Computed values

Si-Al-O-N glass (cation ratio Si:Al = 93:7, N/(N+O) = 0.72) by r2SCAN+rVV10 (remark: a learned potential made the glass; this method failed its lab check; its conductivities tend to be low) => Allen–Feldman thermal conductivity κAF at T = 100 K 0.493 W m-1 K-1, Allen–Feldman thermal conductivity κAF at T = 150 K 0.798 W m-1 K-1, Allen–Feldman thermal conductivity κAF at T = 200 K 1.04 W m-1 K-1, Allen–Feldman thermal conductivity κAF at T = 250 K 1.21 W m-1 K-1, Allen–Feldman thermal conductivity κAF at T = 400 K 1.53 W m-1 K-1, Allen–Feldman thermal conductivity κAF at T = 500 K 1.65 W m-1 K-1
Fe–Co–Zr glass (60 at.% Fe, 28 at.% Co and 12 at.% Zr) by r²SCAN (remark: a learned potential made the glass) => dens. 7.81 g/cm^3
Si-Al-O-N glass (cation ratio Si:Al = 76:24, N/(N+O) = 0.13) by r2SCAN with HSE06's shift (remark: a learned potential made the glass) => calculated E_Tauc 5.917 eV, n at 633 nm 1.569
W–Y glass (53 at.% W and 47 at.% Y) by r²SCAN (remark: a learned potential made the glass; the alloy has partly unmixed; this method failed its lab check) => κe + κL at 100 K 1.58 W m-1 K-1, κe + κL at 150 K 2.22 W m-1 K-1, κe + κL at 200 K 2.85 W m-1 K-1, κe + κL at 250 K 3.48 W m-1 K-1, κe + κL at 400 K 5.38 W m-1 K-1, κe + κL at 500 K 6.66 W m-1 K-1
tin zirconium germanium oxide glass (Sn0.8Zr0.14Ge0.06O2) by r2SCAN+rVV10 (remark: a learned potential made the glass; this method failed its lab check; its conductivities tend to be low) => Allen–Feldman thermal conductivity κAF at T = 100 K 0.436 W m-1 K-1, Allen–Feldman thermal conductivity κAF at T = 150 K 0.592 W m-1 K-1, Allen–Feldman thermal conductivity κAF at T = 200 K 0.703 W m-1 K-1, Allen–Feldman thermal conductivity κAF at T = 250 K 0.782 W m-1 K-1, Allen–Feldman thermal conductivity κAF at T = 400 K 0.908 W m-1 K-1, Allen–Feldman thermal conductivity κAF at T = 500 K 0.947 W m-1 K-1
La-Hf-O-N glass (cation ratio La:Hf = 54:46, N/(N+O) = 0.33) by r2SCAN with HSE06's shift (remark: a learned potential made the glass) => calculated E_Tauc 3.283 eV, n at 633 nm 2.280
Sb–Te–S glass (59 at.% Sb, 30 at.% Te and 11 at.% S) by r2SCAN+rVV10 (remark: a learned potential made the glass) => mass density ρm 5.776 g/cm^3, elastic modulus (E) 25.565 GPa, average CN 2.766, mean bond length ⟨d⟩ 2.840 angstrom, formation energy E_f 0.016 eV atom⁻¹
SiCaOx glass (Si:Ca = 54:46) by r²SCAN (remark: a learned potential made the glass) => static relative permittivity 8.040
Ag–Sb–Te–Se glass (5 at.% Ag, 25 at.% Sb, 20 at.% Te and 50 at.% Se) by r2SCAN+rVV10 (remark: a learned potential made the glass) => harmonic vibrational heat capacity per unit mass at 100 K 0.196 kJ/(kg K), harmonic vibrational heat capacity per unit mass at 150 K 0.221 kJ/(kg K), harmonic vibrational heat capacity per unit mass at 200 K 0.232 kJ/(kg K), harmonic vibrational heat capacity per unit mass at 250 K 0.237 kJ/(kg K), harmonic vibrational heat capacity per unit mass at room temperature 0.240 kJ/(kg K), harmonic vibrational heat capacity per unit mass at 400 K 0.243 kJ/(kg K)
AlBSiOx glass (Al:B:Si = 69:16:15) by r2SCAN with HSE06's shift (remark: a learned potential made the glass) => calculated E_Tauc 6.185 eV, n at 633 nm 1.609
amorphous Si72Zr23P5 oxide by r2SCAN+rVV10 (remark: a learned potential made the glass) => harmonic vibrational heat capacity per unit mass at 500 K 0.808 kJ/(kg K), harmonic vibrational heat capacity per unit mass at 600 K 0.856 kJ/(kg K)
amorphous Si93Sr7 oxide by r2SCAN+rVV10 (remark: a learned potential made the glass; the cells have voids) => harmonic vibrational heat capacity per unit mass at 500 K 0.911 kJ/(kg K), harmonic vibrational heat capacity per unit mass at 600 K 0.971 kJ/(kg K)